* RbBS3 (P21/c): DFT-r2SCAN calculated minimum direct band gap 2.787 eV
* TaAl (P63/mmc), neutral Ta self-interstitial (Ta_i), 36-atom supercell: DFT-r2SCAN largest displacement magnitude among host-lattice atoms 1.825 angstrom